Calculated properties

## Pb2CdSnCl8 (P2/m)
r2SCAN+rVV10 results
mean Bader charge (Pb): 1.35 e
mean Bader charge (Cd): 1.25 e
mean Bader charge (Sn): 1.37 e
mean Bader charge (Cl): -0.67 e

## Ba2AgAu4Sn3 (P-4m2)
r²SCAN results
mean Bader charge (Ba): 1.34 e
mean Bader charge (Ag): -0.04 e
mean Bader charge (Au): -0.90 e
mean Bader charge (Sn): 0.32 e

## La3MnInS7 (P63)
r²SCAN results
mean Bader charge (La): 1.96 e
mean Bader charge (Mn): 1.22 e
mean Bader charge (In): 1.33 e
mean Bader charge (S): -1.20 e

## monoclinic C<sub>6</sub>H<sub>16</sub>In<sub>2</sub>N<sub>2</sub>Se<sub>5</sub> (C2/c)
r2SCAN+rVV10 results
mean Bader charge (N): -1.13 e
mean Bader charge (H): 0.19 e
mean Bader charge (In): 1.11 e
mean Bader charge (C): 0.10 e
mean Bader charge (Se): -0.73 e

## tetragonal As<sub>2</sub>Pd<sub>7</sub>Y (I4/mmm)
r²SCAN results
mean Bader charge (Y): 1.76 e
mean Bader charge (Pd): -0.29 e
mean Bader charge (As): 0.13 e

## hexagonal Ca<sub>2</sub>Ni<sub>12</sub>P<sub>7</sub> (P-6)
r²SCAN results
mean Bader charge (Ca): 1.34 e
mean Bader charge (Ni): 0.13 e
mean Bader charge (P): -0.60 e

## C16H12N2O3 (P-1)
r2SCAN+rVV10 results
mean Bader charge (C): 0.30 e
mean Bader charge (H): 0.11 e
mean Bader charge (O): -1.19 e
mean Bader charge (N): -1.31 e

## Mn<sub>2</sub>Ti Laves phase
r²SCAN results
mean Bader charge (Ti): 1.19 e
mean Bader charge (Mn): -0.59 e

## rhombohedral CaIn<sub>4</sub>MnS<sub>8</sub> (R3m)
r²SCAN results
mean Bader charge (Ca): 1.51 e
mean Bader charge (Mn): 1.31 e
mean Bader charge (In): 1.44 e
mean Bader charge (S): -1.07 e

## HfRhPdCu (F-43m)
r²SCAN results
mean Bader charge (Hf): 1.77 e
mean Bader charge (Rh): -0.94 e
mean Bader charge (Pd): -0.81 e
mean Bader charge (Cu): -0.02 e

## YbZrAs2 (R-3m)
r²SCAN results
mean Bader charge (Yb): 1.48 e
mean Bader charge (Zr): 1.79 e
mean Bader charge (As): -1.63 e

## monoclinic Ga<sub>3</sub>IrLa<sub>2</sub> (Cm)
r²SCAN results
mean Bader charge (La): 1.43 e
mean Bader charge (Ir): -1.65 e
mean Bader charge (Ga): -0.40 e